## amorphous InGaZnO4, O atom (neighbours Ga at 1.84 Å (which has 4 O), In at 2.12 Å (5 O), In at 2.16 Å (5 O); 3.27 Å from the defect) at an O vacancy holding one H (charge -1; as H on metal; the missing O was bonded to 3 In and 1 Ga; nearest metals Ga at 1.5 Å, Zn at 1.9 Å, Ga at 2.2 Å, Zn at 3.2 Å and Ga at 3.3 Å)
LAK ΔSCF on r2SCAN geometries results
remark: not checked against measurements; a learned potential made the glass; metals trap two of the electrons, and in HSE06 such forms are almost never as stable as charge +1; without the cell's charged background, about 0.2 eV higher per unit of positive charge
O 1s core-level binding energy shift relative to the O average in the defect-free film: -0.05 eV

## α-cristobalite SiO2(101) surface with 4.9 Si-CH3 groups per nm², O atom (in O3; bonded to O, and to C of the surface) of reacted O3 (turned into CH3O3 (with CH3 from the slab, on Si)), coverage 0.61 × 10¹⁴ cm⁻²
HSE06 ΔSCF on r2SCAN+rVV10 geometries results
remark: not checked against measurements; other products may be lower; less sure, as electrons probably drifted into a level that the hole pulls down
ΔEB(O 1s) relative to O-bound O in O3 gas: -2.65 eV

## sandwich of m-phase HfO2(010) between tungsten (110) slabs (oxygen content raised by 5.6 atoms per nm²), O atom (bonded to 1 Al at 1.87 Å, 2 Hf at 2.06 to 2.15 Å and 1 W at 2.59 Å; bonded to the added Al; 1.7 Å into the monoclinic HfO2(010) from the electrode's outer plane) at Al on W's site (in the electrode's outer plane) in a stack
LAK ΔSCF on r2SCAN geometries results
remark: atoms' shifts narrowly missed their lab check; one small model of the interface
O 1s core-level shift relative to the same atom in the defect-free structure: 0.01 eV

## amorphous HfO2 on amorphous InGaZnO4, O atom (bonded to 2 Ga at 1.86 to 1.89 Å, 1 Hf at 2.26 Å and 1 In at 2.34 Å; 3.3 Å from the defect's centre; 2.0 Å into the amorphous InGaZnO4 from the interface) at interstitial H (charge +1; 0.4 Å into the amorphous HfO2 from the interface) in a stack
HSE06 ΔSCF results
remark: atoms' shifts narrowly missed their lab check; one small model of the interface; includes a wider rearrangement of the stack
O 1s core-level shift relative to the same atom in the defect-free structure: 0.67 eV

## non-crystalline In–Ga–Zn oxide with [In]:[Ga]:[Zn] = 3:1:2, O atom (neighbours Ga at 1.82 Å (which has 4 O), Ga at 1.84 Å (4 O), In at 2.27 Å (6 O)), non-defective cell, melt-quench realization 4
LAK ΔSCF on r2SCAN geometries results
remark: not checked against measurements; a learned potential made the glass
O 1s core-level binding energy shift relative to the O average in the defect-free film: 0.59 eV

## alpha-Al2O3 in R-3c, interstitial H next to interstitial O, charge -1, atom: O with 4 Al at 1.82 to 1.99 Å and 3 O at 2.08 to 2.23 Å, part of the defect
HSE06 ΔSCF on r2SCAN geometries results
remark: such values missed their lab check
O 1s core-level shift relative to the perfect crystal: -1.88 eV

## Si-terminated bare CoSi2(111) surface (outermost trilayer Si-Co-Si), O atom (in C4CoO4; bonded to C; O-C 1.15 Å; one of 6 alike) of reacted Co2(CO)8 (split into 2 × C4CoO4 (on Co and Si)), coverage 0.91 × 10¹⁴ cm⁻²
RPBE ΔSCF on r2SCAN+rVV10 geometries results
remark: not checked against measurements; other products may be lower
ΔEB(O 1s) vs. the mean for inequivalent C-bound O in Co2(CO)8(g) after adding the work function Φ of the adsorbate-free surface: -1.99 eV

## non-crystalline In–Ga–Zn oxide with [In]:[Ga]:[Zn] = 1:1:2, O atom (neighbours Ga at 1.80 Å (which has 4 O), Ga at 2.06 Å (6 O), In at 2.11 Å (5 O); 3.51 Å from the defect) at an O vacancy (charge 0; the missing O was bonded to 1 In, 1 Ga and 2 Zn; nearest metals Zn at 1.6 Å, Zn at 1.7 Å, In at 2.1 Å, Ga at 2.9 Å and Ga at 3.7 Å)
HSE06 ΔSCF on r2SCAN geometries results
remark: not checked against measurements; a learned potential made the glass; includes a lasting rearrangement of the glass
O 1s core-level binding energy shift relative to the O average in the defect-free film: -0.16 eV

## model 4 of a 4H-SiC slab with SiO2-covered polar surfaces, O atom (bonded to 2 Si at 1.64 Å with an angle of 131°; 3.1 Å from the defect's centre; 0.9 Å into the amorphous SiO2 from the interface at the Si face (0001) of 4H-SiC) at a regular C-C bond with added H (charge 0; spin moment 1 μB; 1.0 Å into the 4H-SiC from the interface at the Si face (0001) of 4H-SiC) in a stack
HSE06 ΔSCF results
remark: atoms' shifts narrowly missed their lab check; one small model of the interface; the mean of any spin-split line; the passivant doesn't stay bonded at the defect; the named bond stays whole, and another breaks
O 1s core-level shift relative to the same atom in the defect-free structure: 0.05 eV

## non-crystalline In–Ga–Zn oxide with [In]:[Ga]:[Zn] = 5:1:3, O atom (neighbours Zn at 2.02 Å (which has 4 O), Zn at 2.04 Å (4 O), In at 2.18 Å (5 O), In at 2.21 Å (6 O)), non-defective cell, melt-quench realization 3
r2SCAN ΔSCF results
remark: not checked against measurements; a learned potential made the glass
O 1s core-level binding energy shift relative to the O average in the defect-free film: 0.18 eV